Computed values

* divanadium nitride in P-31m, tantalum-for-vanadium substitution ($\mathrm{Ta_{V}}$): DFT-r2SCAN net Bader charge of tantalum 0.87 e, atomic magnetic moment of tantalum 0 μ_B, relaxation volume 5.0 Å^3, minimum Ta-N distance 2.06 Å
* bare Ta(110), surface Ta atom (bonded to 10 Ta, and to 2 C and Pt of the adsorbate; 0.1 Å above the adsorbate-free surface's top heavy atom; one of 2 alike) beside reacted Pt(MeCp)Me3 (split into C8H13Pt (on Ta) and CH3 (on Ta)), coverage 0.81 per nm²: r2SCAN on r2SCAN+rVV10 geometries (remark: other products may be lower) Q$_{Bader}$ of Ta (ground state) 0.48 e, atoms-in-molecules (AIM) charge on Ta with the core vacancy present and its charge counted -0.25 e
* monoclinic zirconia, vacancy–tantalum complex (VO–TaZr), charge -1, on the O site with 4 Zr at 2.15 to 2.27 Å, atom: Ta with 6 O at 2.01 to 2.22 Å, part of the defect: DFT-r2SCAN (remark: the vacancy's electrons may be shared out unevenly) QTAIM atomic charge of Ta in the ground state 1.72 e